DFT results

r²SCAN run on SrCu2Sn2 (I4/mmm) finished: density ρ = 6.68 g/cm3, energy above the convex hull of competing phases = 25 meV per atom, cohesive energy = 3.57 eV atom⁻¹, N(EF) = 0.31 per eV per atom
r²SCAN+rVV10 run on vacancy-ordered double perovskite Cs2SnCl6 finished: density ρ = 3.65 g/cm3, energy above the convex hull of competing phases = -95 meV per atom, cohesive energy = 3.32 eV atom⁻¹
r²SCAN+rVV10 run on Ba2BiCl (R-3m) finished: density ρ = 5.45 g/cm3, energy above the convex hull of competing phases = 96 meV per atom, cohesive energy = 3.91 eV atom⁻¹
r²SCAN+rVV10 run on AgIn2S3I (Cm) finished: density ρ = 4.82 g/cm3, energy above the convex hull of competing phases = 48 meV per atom, cohesive energy = 3.33 eV atom⁻¹